Co2Pd (space group I4/mmm) by DFT (PBEsol) -> a-axis length 2.604 Å, c 10.53 Å, D_calc 10.43 g/cm³, nearest-neighbor distance averaged over all atoms 2.457 Å, shortest interatomic distance 2.383 Å
Ge2STe (space group Cm), P substituting for S, under -2% of biaxial strain in the (100) plane ({0001} on the underlying hexagonal axes), 1 in 9 by DFT (PBEsol) -> a-axis length 7.265 Å, lattice parameter b 3.902 Å, c 6.664 Å, average of the 3 shortest interatomic distances from the doping site 2.499 Å, per-atom volume change ΔV/V0 0.240 %
Cu3TeS3Cl (space group R3m), selenium on the chlorine site, (0001)-oriented, in-plane biaxial strain of +0.8%, 1 of 4 sites doped by DFT (PBE) -> a-axis length 7.497 Å, c 10.24 Å, average of the 3 shortest interatomic distances from the doping site 2.386 Å, per-atom volume change ΔV/V0 -0.219 %
LaYTa2O8 (space group C2) by DFT (PBE) -> a-axis length 7.165 Å, lattice parameter b 11.32 Å, c 5.148 Å